Computed values

| formula | space group | system | theory | one-dimensional root-mean-square displacement of fluorine at 298 K from r2SCAN [Å] |
|---|---|---|---|---|
| K3Pb5ThF17 | Pm | element: F | r²SCAN, harmonic | 0.138 |